Computed values

P (Cmce), black-phosphorus-type structure, axes a < c < b, in tension along [010], other stresses relaxed / r²SCAN+rVV10 (remark: past the first instability in r2SCAN+rVV10) / transverse strain (perpendicular to the load and to [100], at 7.5% tensile strain): 0.7 % / transverse strain (perpendicular to the load and to [100], at 10% tensile strain): 1.0 % / transverse strain (perpendicular to the load and to [100], at 12.5% tensile strain): 1.2 % / transverse strain (perpendicular to the load and to [100], at 15% tensile strain): 1.4 %
niobium trialuminide (I4/mmm), D022 structure, in tension along [101], other stresses relaxed / r²SCAN / transverse strain (along [010], at 15% tensile strain): -3.6 % / transverse strain (along [010], at 17.5% tensile strain): -5.0 % / transverse strain (along [010], at 20% tensile strain): -6.9 %
zirconium (P63/mmc), in tension along [2-1-10], other stresses relaxed / r²SCAN / transverse strain (along [0001], at 6.2% tensile strain): -2.2 % / transverse strain (along [0001], at 7.5% tensile strain): -2.9 %
zirconium nitride (Fm-3m), under a constant hydrostatic tension of 2 GPa, in tension along [111], other stresses relaxed, stress and strain counted from the hydrostatic state / r²SCAN / transverse strain (perpendicular to the load and to [1-10], at 15% tensile strain): -3.1 % / transverse strain (perpendicular to the load and to [1-10], at 17.5% tensile strain): -3.4 %
sodium chloride (Fm-3m), in tension along [111], other stresses relaxed / r²SCAN (remark: past the first instability in r2SCAN) / transverse strain (along [1-10], at 52.5% tensile strain): 0.4 % / transverse strain (along [1-10], at 55% tensile strain): 1.1 % / transverse strain (along [1-10], at 57.5% tensile strain): 1.8 % / transverse strain (along [1-10], at 60% tensile strain): 2.7 %
beryllium telluride (F-43m), in tension along [100], other stresses relaxed / r²SCAN (remark: past the first instability in r2SCAN) / transverse strain (along [010], at 45% tensile strain): -3.1 % / transverse strain (along [010], at 47.5% tensile strain): -3.2 % / transverse strain (along [010], at 50% tensile strain): -3.2 % / transverse strain (along [010], at 52.5% tensile strain): -3.7 %
cobalt (P63/mmc), in tension along [2-1-13], other stresses relaxed / GGA-PBEsol / transverse strain (perpendicular to the load and to [01-10], at 1% tensile strain): -0.3 % / transverse strain (perpendicular to the load and to [01-10], at 2.5% tensile strain): -0.8 % / transverse strain (perpendicular to the load and to [01-10], at 5% tensile strain): -1.7 % / transverse strain (perpendicular to the load and to [01-10], at 7.5% tensile strain): -3.0 %
lithium tantalate (R3c), LiNbO3-type structure, in tension along [10-11], other stresses relaxed / r²SCAN (remark: past the first instability in r2SCAN) / transverse strain (perpendicular to the load and to [-12-10], at 10% tensile strain): -0.9 %
rhenium (P63/mmc), in tension along [2-1-10], other stresses relaxed / r²SCAN (remark: in r2SCAN the structure is unstable, or nearly so, even before it's strained; the structure may change to another form before the highest stress) / transverse strain (perpendicular to the load and to [0001], at 8.1% tensile strain): -3.1 % / transverse strain (perpendicular to the load and to [0001], at 8.8% tensile strain): -3.3 % / transverse strain (perpendicular to the load and to [0001], at 10% tensile strain): -3.8 % / transverse strain (perpendicular to the load and to [0001], at 12.5% tensile strain): -4.9 % / transverse strain (perpendicular to the load and to [0001], at 14.2% tensile strain): -5.7 % / transverse strain (perpendicular to the load and to [0001], at 15% tensile strain): -6.1 %
zinc oxide (P63mc), wurtzite structure, in compression along [2-1-10], other stresses relaxed / r²SCAN / transverse strain (perpendicular to the load and to [0001], at 0.8% compressive strain): 0.4 % / transverse strain (perpendicular to the load and to [0001], at 2% compressive strain): 0.9 % / transverse strain (perpendicular to the load and to [0001], at 4% compressive strain): 1.8 % / transverse strain (perpendicular to the load and to [0001], at 6% compressive strain): 2.6 % / transverse strain (perpendicular to the load and to [0001], at 8% compressive strain): 3.4 % / transverse strain (perpendicular to the load and to [0001], at 10% compressive strain): 4.2 %
trinickel aluminide (Pm-3m), L12 structure, in tension along [110], other stresses relaxed / GGA-PBEsol / transverse strain (along [001], at 1% tensile strain): -0.7 % / transverse strain (along [001], at 2.5% tensile strain): -1.8 % / transverse strain (along [001], at 5% tensile strain): -3.9 % / transverse strain (along [001], at 6.2% tensile strain): -5.1 % / transverse strain (along [001], at 7.5% tensile strain): -6.5 % / transverse strain (along [001], at 10% tensile strain): -9.3 %
gallium antimonide (F-43m), under a constant hydrostatic pressure of 4 GPa, in tension along [111], other stresses relaxed, stress and strain counted from the hydrostatic state / r²SCAN / transverse strain (along [1-10], at 15% tensile strain): -2.4 % / transverse strain (along [1-10], at 17.5% tensile strain): -2.6 % / transverse strain (along [1-10], at 20% tensile strain): -2.9 % / transverse strain (along [1-10], at 22.5% tensile strain): -3.1 % / transverse strain (along [1-10], at 25% tensile strain): -3.4 %
platinum dialuminide (Fm-3m), fluorite-type structure, under a constant hydrostatic pressure of 8 GPa, in tension along [100], other stresses relaxed, stress and strain counted from the hydrostatic state / r²SCAN (remark: past the first instability in r2SCAN) / transverse strain (along [010], at 55% tensile strain): -13.9 % / transverse strain (along [010], at 57.5% tensile strain): -14.2 % / transverse strain (along [010], at 60% tensile strain): -14.5 % / transverse strain (along [010], at 62.5% tensile strain): -14.9 % / transverse strain (along [010], at 65% tensile strain): -15.3 %
tungsten (Im-3m), ordered alloy with lanthanum at a site fraction x = 1/16 on the tungsten sublattice, neutral W15La cell of symmetry Pm-3m, in tension along [100], other stresses relaxed / r²SCAN / transverse strain (perpendicular to the load and to [010], at 15% tensile strain): -4.2 %
LiF (Fm-3m), in tension along [100], other stresses relaxed / r²SCAN (remark: past the first instability in r2SCAN) / transverse strain (along [010], at 10% tensile strain): -2.0 % / transverse strain (along [010], at 12.5% tensile strain): -2.4 % / transverse strain (along [010], at 15% tensile strain): -2.7 % / transverse strain (along [010], at 17.5% tensile strain): -3.0 % / transverse strain (along [010], at 20% tensile strain): -3.2 % / transverse strain (along [010], at 22.5% tensile strain): -3.4 %
ruthenium (P63/mmc), ordered alloy with cadmium at a site fraction x = 1/16 on the ruthenium sublattice, neutral Ru15Cd cell of symmetry P-6m2, in tension along [0001], other stresses relaxed / r²SCAN (remark: run without spin, though a magnetic state lies lower at the highest stress) / transverse strain (perpendicular to the load and to [2-1-10], at 15% tensile strain): -2.8 % / transverse strain (perpendicular to the load and to [2-1-10], at 17.5% tensile strain): -3.2 %
Ge (P63/mmc), hexagonal-diamond structure, in tension along [0001], other stresses relaxed / r²SCAN / transverse strain (perpendicular to the load and to [2-1-10], at 1% tensile strain): -0.1 % / transverse strain (perpendicular to the load and to [2-1-10], at 2.5% tensile strain): -0.2 % / transverse strain (perpendicular to the load and to [2-1-10], at 5% tensile strain): -0.4 % / transverse strain (perpendicular to the load and to [2-1-10], at 7.5% tensile strain): -0.6 % / transverse strain (perpendicular to the load and to [2-1-10], at 10% tensile strain): -0.7 % / transverse strain (perpendicular to the load and to [2-1-10], at 12.5% tensile strain): -0.8 %
tin (I41/amd), white-tin-type structure, in tension along [100], other stresses relaxed / r²SCAN / transverse strain (along [010], at 1% tensile strain): -0.5 % / transverse strain (along [010], at 2.5% tensile strain): -1.4 % / transverse strain (along [010], at 3.8% tensile strain): -2.4 % / transverse strain (along [010], at 4.4% tensile strain): -3.0 % / transverse strain (along [010], at 4.7% tensile strain): -3.7 %